Al4TeS3Se2 (Cm) was studied in r2SCAN meta-GGA, where its D_calc equals 3.034 g/cc, its average nearest-neighbor distance equals 2.330 angstrom, its lattice parameter a equals 12.49 angstrom, its b-axis lattice constant equals 7.027 angstrom, its unit-cell edge length c equals 7.035 angstrom and its angle between the a and c axes of the conventional cell equals 119.8 degrees.

Ba2Sn3PbTe6 (Cm) was studied in r2SCAN meta-GGA, where its D_calc equals 6.049 g/cc, its average nearest-neighbor distance equals 3.257 angstrom, its lattice parameter a equals 24.53 angstrom, its b-axis lattice constant equals 4.685 angstrom, its unit-cell edge length c equals 8.120 angstrom and its angle between the a and c axes of the conventional cell equals 109.3 degrees.

Within r2SCAN meta-GGA, ordered PbSi1.5Ge2.5 (Imm2, #44) is found to have a D_calc of 5.742 g/cc, an average nearest-neighbor distance of 2.457 angstrom, a lattice parameter a of 4.102 angstrom, a b-axis lattice constant of 20.77 angstrom, a unit-cell edge length c of 5.849 angstrom and a Si–neighbour distance averaged over the 4 closest atoms of 2.436 angstrom.

Within r2SCAN meta-GGA, ordered Sr0.5Ca0.5Mg2Ag (Pmm2, #25) is found to have a D_calc of 3.510 g/cc, an average nearest-neighbor distance of 2.996 angstrom, a lattice parameter a of 4.837 angstrom, a b-axis lattice constant of 6.197 angstrom, a unit-cell edge length c of 6.956 angstrom and an Ag–neighbour distance averaged over the 6 closest atoms of 2.901 angstrom.

Within r2SCAN meta-GGA, YSc2Hf3C6 (C2/m, #12) is found to have a D_calc of 8.248 g/cc, an average nearest-neighbor distance of 2.311 angstrom, a lattice parameter a of 5.771 angstrom, a b-axis lattice constant of 9.997 angstrom, a unit-cell edge length c of 5.814 angstrom and an angle between the a and c axes of the conventional cell of 109.3 degrees.

Within r2SCAN meta-GGA, ordered Al0.5In0.5B2NSb2 (Cm, #8) is found to have a D_calc of 5.796 g/cc, an average nearest-neighbor distance of 1.987 angstrom, a lattice parameter a of 18.94 angstrom, a b-axis lattice constant of 3.583 angstrom, a unit-cell edge length c of 6.261 angstrom and an angle between the a and c axes of the conventional cell of 109.2 degrees.

Within r2SCAN meta-GGA, Ti4VMo (Amm2) is found to have a D_calc of 5.821 g/cc, an average nearest-neighbor distance of 2.681 angstrom, a lattice parameter a of 3.136 angstrom, a b-axis lattice constant of 4.524 angstrom, a unit-cell edge length c of 13.60 angstrom and a V–neighbour distance averaged over the 8 closest atoms of 2.791 angstrom.

Within r2SCAN meta-GGA, Si4GeCSn2 (Pm) is found to have a D_calc of 4.300 g/cc, an average nearest-neighbor distance of 2.223 angstrom, a lattice parameter a of 6.744 angstrom, a b-axis lattice constant of 3.881 angstrom, a unit-cell edge length c of 6.835 angstrom and an angle between the a and c axes of the conventional cell of 110.3 degrees.

Ag5Pd3 (C2/m, #12) was studied in r2SCAN meta-GGA, where its D_calc equals 10.93 g/cc, its average nearest-neighbor distance equals 2.822 angstrom, its lattice parameter a equals 19.20 angstrom, its b-axis lattice constant equals 2.863 angstrom, its unit-cell edge length c equals 4.895 angstrom and its angle between the a and c axes of the conventional cell equals 104.3 degrees.

LaNi2Pt2Ga6 (Amm2, #38) was studied in r2SCAN meta-GGA, where its D_calc equals 9.984 g/cc, its average nearest-neighbor distance equals 2.541 angstrom, its lattice parameter a equals 3.977 angstrom, its b-axis lattice constant equals 7.165 angstrom, its unit-cell edge length c equals 12.43 angstrom and its Pt–neighbour distance averaged over the 8 closest atoms equals 2.644 angstrom.

Mn3Fe2Co6Ge (Imm2) was studied in r2SCAN meta-GGA, where its D_calc equals 8.450 g/cc, its average nearest-neighbor distance equals 2.448 angstrom, its lattice parameter a equals 4.017 angstrom, its b-axis lattice constant equals 5.695 angstrom, its unit-cell edge length c equals 12.07 angstrom and its Mn–neighbour distance averaged over the 8 closest atoms equals 2.470 angstrom.

ordered Y2NBr2.5Cl0.5 (Cm, #8) was studied in r2SCAN meta-GGA, where its D_calc equals 4.400 g/cc, its average nearest-neighbor distance equals 2.571 angstrom, its lattice parameter a equals 17.08 angstrom, its b-axis lattice constant equals 3.863 angstrom, its unit-cell edge length c equals 10.99 angstrom and its angle between the a and c axes of the conventional cell equals 121.5 degrees.

Within r2SCAN meta-GGA, BaSrSH2 (C2/m, #12) is found to have a D_calc of 3.663 g/cc, an average nearest-neighbor distance of 2.700 angstrom, a lattice parameter a of 16.08 angstrom, a b-axis lattice constant of 4.355 angstrom, a unit-cell edge length c of 7.572 angstrom and an angle between the a and c axes of the conventional cell of 117.6 degrees.

CdHg5S2Se4 (P1, #1) was studied in r2SCAN meta-GGA, where its D_calc equals 7.303 g/cc, its average nearest-neighbor distance equals 2.603 angstrom, its lattice parameter a equals 7.461 angstrom, its b-axis lattice constant equals 7.465 angstrom, its unit-cell edge length c equals 7.472 angstrom and its Cd–neighbour distance averaged over the 4 closest atoms equals 2.612 angstrom.

Within HSE06 hybrid DFT, Cu3TaNbO8 (P1, #1) (remark: not the ground state) is found to have a D_calc of 6.500 g/cc, an average nearest-neighbor distance of 1.903 angstrom, a lattice parameter a of 5.197 angstrom, a b-axis lattice constant of 5.442 angstrom, a unit-cell edge length c of 6.075 angstrom and a Nb–neighbour distance averaged over the 6 closest atoms of 2.009 angstrom.

Within r2SCAN meta-GGA, Ba2LaRuS6 (Fm-3m, #225) (remark: not the ground state) is found to have a D_calc of 4.469 g/cc, an average nearest-neighbor distance of 2.638 angstrom, a lattice parameter a of 10.17 angstrom and a mean nearest-neighbour distance of S of 2.350 angstrom.

Within r2SCAN meta-GGA, BaAlGaB2O7 (R3, #146) is found to have a D_calc of 3.331 g/cc, an average nearest-neighbor distance of 1.566 angstrom, a lattice parameter a of 5.041 angstrom, a unit-cell edge length c of 24.98 angstrom, a Ga–neighbour distance averaged over the 4 closest atoms of 1.836 angstrom and an Al–neighbour distance averaged over the 4 closest atoms of 1.740 angstrom.

Sc4Hf3Zr3Co4 (P-1) was studied in r2SCAN meta-GGA, where its D_calc equals 7.520 g/cc, its average nearest-neighbor distance equals 2.578 angstrom, its lattice parameter a equals 5.773 angstrom, its b-axis lattice constant equals 6.607 angstrom, its unit-cell edge length c equals 7.881 angstrom and its Zr–neighbour distance averaged over the 3 closest atoms equals 2.614 angstrom.

Within DFT (PBEsol), Mg2Zn2SnHg3Te8 (C2, #5) is found to have a D_calc of 5.919 g/cc, an average nearest-neighbor distance of 2.718 angstrom, a lattice parameter a of 9.131 angstrom, a b-axis lattice constant of 12.90 angstrom, a unit-cell edge length c of 9.150 angstrom and an angle between the a and c axes of the conventional cell of 90.04 degrees.

Within HSE06 hybrid DFT, ordered Mg0.875Zn0.125Se0.125Te0.875 (Pmm2, #25) is found to have a D_calc of 3.898 g/cc, an average nearest-neighbor distance of 2.713 angstrom, a lattice parameter a of 4.493 angstrom, a b-axis lattice constant of 8.999 angstrom, a unit-cell edge length c of 12.72 angstrom and a Mg–neighbour distance averaged over the 4 closest atoms of 2.763 angstrom.

Sc3Te (Cmcm) was studied in r2SCAN meta-GGA, where its D_calc equals 4.595 g/cc, its average nearest-neighbor distance equals 2.940 angstrom, its lattice parameter a equals 3.743 angstrom, its b-axis lattice constant equals 11.32 angstrom, its unit-cell edge length c equals 8.952 angstrom and its Te–neighbour distance averaged over the 8 closest atoms equals 2.951 angstrom.

Within DFT (PBEsol), Pb3Sn3Te5Se (C2/m) is found to have a D_calc of 7.465 g/cc, an average nearest-neighbor distance of 3.115 angstrom, a lattice parameter a of 44.41 angstrom, a b-axis lattice constant of 4.467 angstrom, a unit-cell edge length c of 7.717 angstrom and an angle between the a and c axes of the conventional cell of 99.93 degrees.

Ni4Fe4CoPd5 (Pm) was studied in DFT (PBEsol), where its D_calc equals 10.04 g/cc, its average nearest-neighbor distance equals 2.511 angstrom, its lattice parameter a equals 4.523 angstrom, its b-axis lattice constant equals 2.618 angstrom, its unit-cell edge length c equals 14.74 angstrom and its angle between the a and c axes of the conventional cell equals 96.11 degrees.

La3Ni4In2 (C2/m, #12) was studied in DFT (PBEsol), where its D_calc equals 7.868 g/cc, its average nearest-neighbor distance equals 2.645 angstrom, its lattice parameter a equals 10.04 angstrom, its b-axis lattice constant equals 4.385 angstrom, its unit-cell edge length c equals 8.488 angstrom and its angle between the a and c axes of the conventional cell equals 95.69 degrees.